{"compound": "aluminum tetraoxycarbide (Al₄CO₄)", "space_group": "Cmc2₁", "method": "HSE06", "lattice thermal conductivity in its best direction at 300 K by the Boltzmann equation in HSE06 [W/(m K)]": 60.58}
{"compound": "CuGa₂AsSe₂", "space_group": "I4̄m2", "method": "HSE06", "lattice thermal conductivity in its best direction at 300 K by the Boltzmann equation in HSE06 [W/(m K)]": 9.75}
{"compound": "ordered Mg₀.₂Hg₀.₈Te", "space_group": "I4̄", "system": "temperature: 300", "method": "HSE06", "lattice thermal conductivity in its best direction at 300 K by the Boltzmann equation in HSE06 [W/(m K)]": 0.98, "mean lattice thermal conductivity with one isotope of each element at 300 K by the Boltzmann equation in HSE06 [W/(m K)]": 0.95, "share of the heat-carrying phonons' scattering that is by four-phonon collisions at 300 K by the Boltzmann equation in HSE06 [%]": 28.8, "free path beyond which half of the heat is carried at 300 K by the Boltzmann equation in HSE06 [nm]": 151.6, "lattice thermal conductivity along a at 300 K by the Boltzmann equation in HSE06 [W/(m K)]": 0.98, "lattice thermal conductivity along b at 300 K by the Boltzmann equation in HSE06 [W/(m K)]": 0.98}
{"compound": "ordered Mg₀.₈Hg₀.₂S", "space_group": "R3m", "method": "HSE06", "lattice thermal conductivity in its best direction at 300 K by the Boltzmann equation in HSE06 [W/(m K)]": 10.69, "rise in the lattice thermal conductivity in HSE06 at 300 K with one isotope of each element [%]": 4.21}